First-principles data

When dmpd adsorbed on Ru(0001) (dmpd: 2,4-dimethylpentadienyl) is calculated with RPBE//rev-vdW-DF2 (remark: the same calculation in rev-vdW-DF2 missed its lab check), the formation energy referenced to gas-phase CH4 and H2 is 6.97 eV.

We ran r2SCAN+rVV10//rev-vdW-DF2 on OH on the (110) surface of molybdenum precovered with 5.3 chlorine atoms per nm² (1.12 nm² cell) (remark: the same calculation in rev-vdW-DF2 missed its lab check on clean surfaces) and found that its formation energy referenced to gas-phase H2O and H2 is -1.22 eV and its ΔE_ads relative to the clean surface (positive = weaker adsorption) is 0.34 eV.

When substitutional Cl at the O site in amorphous InGaZnO4 quenched at 270 K/ps (at an O site originally bonded to Ga at 1.82 Å, In at 2.14 Å, In at 2.32 Å, Fermi level at the conduction band minimum, against ½Cl2 and ½O2) is calculated with r2SCAN (remark: a learned potential made the glass; not checked against measurements; one site in one model; includes a lasting rearrangement of the glass), the E_f (q = +1) is 1.36 eV.

We ran r2SCAN+rVV10//rev-vdW-DF2 on Rh(CH3)Cl2 adsorbed on Rh(111) (remark: the same calculation in rev-vdW-DF2 missed its lab check; the slab's lower magnetic state isn't used) and found that its ΔEf [Rh(s), CH4(g), HCl(g), H2(g) reference] is -1.15 eV.

We ran RPBE//rev-vdW-DF2 on the cyclo-CH(O)CHCHCHCH adsorption structure on Ir(111) (remark: the same calculation in rev-vdW-DF2 missed its lab check) and found that its formation energy (gas-phase references: H2O, CH4, H2) is 6.85 eV.